Calculated properties

* the reaction CH3NC* → CH2NC* + H* on Cu(111): RPBE//rev-vdW-DF2 E$_{a}$ from the adsorbed reactant 1.68 eV
* gaseous Ru(C2H5)F4: ωB97X-D3(BJ) electric dipole moment 3.40 D
* zincblende SiGe (F-43m), interstitial Ge, an ordered alloy, charge +1, spin 1/2, about Cs symmetry, nucleus: Si with 2 Si at 2.44 Å and 4 Ge at 2.47 to 2.62 Å, part of the defect and with the most spin: HSE06 hybrid DFT (remark: this charge is never the stable one) atomic spin population (Voronoi partitioning) 0.310 electrons, integrated s spin density inside the atomic PAW sphere 0.014 electrons, p-projected spin magnetization within the atom's PAW sphere 0.110 electrons, d-orbital spin population in the atom's PAW sphere 0.006 electrons
* missing O atom near the interface of amorphous ZrO$_{2}$ with amorphous Al$_{2}$O$_{3}$, site in the amorphous ZrO$_{2}$ film, 3.1 Å off interface 2, CN = 2 (Zr): r2SCAN meta-GGA (remark: one site in one model; the glass itself may hold the carrier; not converged with the cell's size; the same calculation in HSE06 missed its lab check) (+1/0) charge transition level above the a-ZrO$_{2}$ VBM 3.73 eV
* zinc-blende CdS (F-43m), Ti on Cd's site: G0W0 from r2SCAN + r2SCAN relaxation energies (remark: less sure for a partly filled d or f shell; not converged with the cell's size; not checked against measurements) charge-state transition level (+2/+1) referenced to the VBM 1.41 eV
* a-InGaZnO$_{4}$ (cooling rate 270 K/ps), O atom (of a hydroxyl; neighbours Ga at 1.90 Å (which has 4 O), In at 2.30 Å (6 O); H at 0.971 Å; 0.97 Å from the defect) at interstitial H (charge -1; as a hydroxyl; nearest metals Ga at 2.4 Å, In at 2.6 Å, In at 2.6 Å, Zn at 3.0 Å and Ga at 3.2 Å): r2SCAN meta-GGA (remark: such values missed their lab check; a learned potential made the glass; it may ionize in a larger cell; metals trap two of the electrons, and in HSE06 such forms are almost never as stable as charge +1; includes a lasting rearrangement of the glass) ¹⁷O NMR quadrupolar coupling parameter C_Q -6.23 MHz, quadrupole asymmetry parameter η 0.79
* the gas-phase dissociative ionization e⁻ + FCN → CN⁺ + F + 2 e⁻, parent molecule: cyanogen fluoride: r2SCAN-D4//ωB97X-D3(BJ) thermochemical threshold at 0 K 19.20 eV
* free-standing (100) slab of antipolar orthorhombic (Pbca) ZrO$_{2}$ with 6 cation layers, indexed with a = 10.1 Å, b = 5.3 Å, c = 5.1 Å, coverage of 1 NH$_{3}$ per 27 Å² on each surface: LDA on r2SCAN+rVV10 geometries (remark: not checked against measurements) E$_{surf}$ (mean of both faces, relative to the crystal and free NH3 at 0 K) 0.88 J m⁻², total energy referenced to the bulk monoclinic (P21/c) crystal and isolated NH$_{3}$ molecules at T = 0 K 271.5 meV per cation, energy of the parent bulk crystal relative to the bulk monoclinic (P21/c) phase 26.4 meV per cation, integral adsorption energy per NH$_{3}$, starting from the uncovered film (negative for exothermic uptake) -1.785 eV
* gas-phase reaction InMe2(dmp) → InMe2 + dmp, dmp: 3-dimethylaminopropyl: a collision-limit estimate on ωB97M-V//PBE0-D3(BJ) (remark: not checked against measurements) log10 of an upper bound on the high-pressure rate constant in s⁻¹ at 200 °C -14.4, log10 of an upper bound on the high-pressure rate constant in s⁻¹ at 300 °C -8.2, log10 of an upper bound on the high-pressure rate constant in s⁻¹ at 400 °C -3.9
* Cl adatom on Ti(0001): transition-state theory on r2SCAN+rVV10 with PBEsol's prefactor (remark: this method missed its lab check on barriers) adatom hop rate per path along the easy diffusion direction at 25 °C 1.3e+08 s⁻¹, adatom hop rate per path along the easy diffusion direction at 100 °C 9.8e+08 s⁻¹, adatom hop rate per path along the easy diffusion direction at 250 °C 1e+10 s⁻¹, adatom hop rate per path along the easy diffusion direction at 400 °C 3.7e+10 s⁻¹
* gas-phase dissociative ionization e⁻ + TiCp(OH)3 → Ti(OH)3⁺ + Cp + 2 e⁻: r2SCAN-D4//ωB97X-D3(BJ) (remark: not checked against measurements) thermochemical threshold at 0 K 10.19 eV
* pristine Ru(0001), reaction MoCl5 → MoCl4* + Cl*, A = 1.01 nm² per cell: r2SCAN+rVV10 Bader atomic charge of the Ru atom taking part in the reaction, at the transition state 0.09 e, Bader atomic charge of the Mo atom taking part in the reaction, at the transition state 1.47 e, Bader atomic charge of the Cl atom taking part in the reaction, at the transition state -0.50 e
* gas-phase reaction [Lu(OEt)3]2 → 2 Lu(OEt)3: PBE0-D3(BJ) (remark: not checked against measurements) dissociation enthalpy ΔH at 298 K 294.0 kJ mol⁻¹, ΔrS(298 K, 1 bar) 272 J/(mol K)
* Ge-doped polar orthorhombic ZrO$_{2}$ (Pca2₁) with Ge on 6.25% of cation sites, (111) film, in-plane biaxial strain 0%, a single quasi-random Zr$_{30}$Ge$_{2}$O$_{64}$ configuration, best (lowest) unconstrained path found for reversing P in 32 f.u.: HSE06 on r2SCAN+rVV10 geometries computed energy gap (at the transition state) 5.59 eV
* the reaction CHNH* → CH* + NH* on Si-terminated NiSi2(111): rev-vdW-DF2 (remark: the surface itself rearranges) C–N distance in the transition state, breaking bond 2.25 Å, transition-state imaginary-mode wavenumber with immobile slab atoms, sign dropped 397 cm^-1, net Bader charge of the adsorbate at the transition state -2.19 e, ΔZPE‡ (forward) -0.09 eV
* HF on clean TiN(100), coverage 0.86 per nm², reacted: split into F (on Ti) and H (on Ti), 1 F-H bond opened: vdW-DF2 (remark: the same calculation in r2SCAN+rVV10 missed its lab check) reactive adsorption energy from the gas (negative if exothermic) -1.84 eV
* Mo(CO)4* → Mo(CO)3* + CO* on Si-terminated tetragonal MoSi2(112): harmonic transition-state theory on optB88-vdW//rev-vdW-DF2 (remark: the same calculation in rev-vdW-DF2 missed its lab check on barriers) log10(k$_{f}$/s⁻¹) at 200 °C 3.5, log10(k$_{f}$/s⁻¹) at 300 °C 5.3, log10(k$_{f}$/s⁻¹) at 400 °C 6.5, base-10 logarithm of the per-site reverse rate constant in s⁻¹ at 300 °C and unit coverages 1.8
* wurtzite Al$_{0.67}$Sc$_{0.33}$N carrying Mg on the cation sublattice at 4.17% site occupancy and O on the anion sublattice at 4.17% site occupancy, fully relaxed, single Al$_{30}$Sc$_{16}$Mg$_{2}$N$_{46}$O$_{2}$ SQS: r2SCAN+rVV10 effective coordination number of Al 4.0, average bond length of Al 1.905 Å, effective coordination number of Sc 4.0, average bond length of Sc 2.074 Å, effective coordination number of Mg 4.0, average bond length of Mg 2.059 Å
* perovskite BaTiO$_{3}$ with 2 Ti replaced by Hf in a supercell of 8 formula units, solid solution modeled by a single SQS, zero applied stress, Cm space group, a ≤ b ≤ c in pseudocubic notation: r2SCAN+rVV10 (remark: this method missed its lab check; the cell is polar, so this may be a frozen ferroelectric's response) soft phonon frequency for polarization along a 207 cm^-1, b-axis soft-mode frequency 207 cm^-1, soft-mode frequency (E ∥ c) 166 cm^-1, fractional soft-mode contribution to ε$_{ion}$ along a 0.33, soft-mode fraction of the ionic dielectric tensor component ε$_{ion}$,bb 0.33, Δε$_{soft}$/ε$_{ion}$ along c 0.31
* CH$_{3}$CCH$_{2}$_ad → CH$_{3}$CCH_ad + H_ad on TiSi$_{2}$(021) (C49 phase, Si termination, axes b > c > a): rev-vdW-DF2 C–H distance in the transition state, breaking bond 1.61 Å, transition-state imaginary-mode wavenumber with immobile slab atoms, sign dropped 892 cm^-1, net Bader charge of the adsorbate at the transition state -1.82 e, ΔZPE‡ (forward) -0.19 eV
* gas-phase oxidative addition (OA) step [Ir(acac)(CO)$_{2}$] + SiH$_{2}$Cl$_{2}$ → [IrH(SiHCl$_{2}$)(acac)(CO)$_{2}$], acac: acetylacetonate: ωB97X-D3(BJ) Si–H distance in the product (broken bond) 2.62 Å, Si-H Mayer BO (cleaved bond, product) 0.08, Ir–Si internuclear separation for the product's new bond 2.32 Å, BO_Mayer(Ir–Si) of the new bond in the product 0.94, Ir–H internuclear separation for the product's new bond 1.61 Å, BO_Mayer(Ir–H) of the new bond in the product 0.82
* amorphous multicomponent oxide with In, Ga and Zn cations in a mole ratio of 1:3:2, Ga atom (bonded to 5 O; to 6 O without the defect; 3.88 Å from the defect) at interstitial H (charge -1; as a hydroxyl; nearest metals Ga at 2.4 Å, Zn at 2.7 Å, Ga at 2.9 Å, In at 3.1 Å and In at 3.2 Å): r2SCAN meta-GGA (remark: such values missed their lab check; a learned potential made the glass; metals trap two of the electrons, and in HSE06 such forms are almost never as stable as charge +1; includes a lasting rearrangement of the glass) ⁷¹Ga quadrupole coupling C_Q (eQV_zz/h) 16.0 MHz, quadrupole asymmetry parameter η 0.69
* AlAs (F-43m), intrinsic stacking fault on (111), 3% tensile strain normal to the plane, including the work done against the constant normal stress: HSE06 on r2SCAN geometries electron potential-energy step across the fault, towards the cation face 0.040 eV
* otherwise hydrogen-terminated Si(001) 2x1 surface with rebonded SB-type steps, reaction H2Se(g) → SeH* + H* (dissociative adsorption) at two neighbouring rebonded atoms at a step's foot (bare Si and bare Si), A = 4.73 nm² per surface cell: HSE06-D3(BJ)//r2SCAN+rVV10 (remark: r2SCAN+rVV10 missed its lab check on barriers) activation barrier from the adsorbed state 0.06 eV, apparent barrier referenced to separated reactants -0.35 eV, reverse barrier 2.72 eV, overall energy barrier (largest rise from any state to a later one) 0.06 eV